Calculated properties

pseudobrookite-type Ga$_{2}$TiO$_{5}$ by r²SCAN → shear modulus G 72 GPa, modulus of elasticity 193 GPa
ZrTaC2 [I41/amd] by r2SCAN+rVV10 → shear modulus G 211 GPa, modulus of elasticity 508 GPa
hexagonal Zr$_{3}$GaC$_{2}$ [P6$_{3}$/mmc, No. 194] by r²SCAN → shear modulus G 113 GPa, modulus of elasticity 272 GPa
TaRhSi [Pnma] by r²SCAN → shear modulus G 132 GPa, modulus of elasticity 337 GPa
trigonal MgAs$_{2}$O$_{6}$ [P$\bar{3}$1m, No. 162] by r²SCAN → shear modulus G 91 GPa, modulus of elasticity 228 GPa
triclinic Ga$_{7}$AlSi$_{8}$O$_{28}$ [P1, No. 1] by r²SCAN → shear modulus G 73 GPa, modulus of elasticity 185 GPa
Sc2SbS [Pnma] by r2SCAN+rVV10 → shear modulus G 54 GPa, modulus of elasticity 133 GPa
NiAl5 [I4/mcm] by r²SCAN → shear modulus G 60 GPa, modulus of elasticity 150 GPa